DFT results

C15 Co₂Ti, nickel dopant on a cobalt site, 1 in 16
functional: r2SCAN meta-GGA
ΔE_sub: -0.2 eV

alpha-quartz silica (0001) [#154], 9.1 Å film
functional: DFT-LDA
remark: doubtful: it includes the strain energy of another functional's geometry
surface energy per unit area: 2.5 J/m^2
expt.: SiO2 (quartz, P3121): mean surface energy 0.78 J/m² (powder)

CsRb3H4 [Pm-3m]
functional: PW91
remark: doubtful: it includes the strain energy of another functional's geometry
enthalpy of mixing ΔH_mix from the Fm3̄m end members RbH and CsH: 8.919 meV/atom

SnTi₃ (001) [#63], 9.4 Å film
functional: r2SCAN+rVV10
workfunction: 4.4 eV